Calculated properties

LaNi5Zn7 [Imm2], (001) surface by the study of adsorption in HSE06+D4 (starting from r2SCAN's structures) → E_ads of COOH (HSE06+D4) -1.71 eV, E_ads(COOH) − E_ads(HCOO) (HSE06+D4) 1.32 eV, E_ads of HCOO (HSE06+D4) -3.03 eV
LiCu3(0 2 1) surface [Cmmm] by the study of adsorption in HSE06+D4 (starting from r2SCAN's structures) → E_ads of COOH (HSE06+D4) -1.61 eV, E_ads of HCOO (HSE06+D4) -2.47 eV, E_ads(COOH) − E_ads(HCOO) (HSE06+D4) 0.862 eV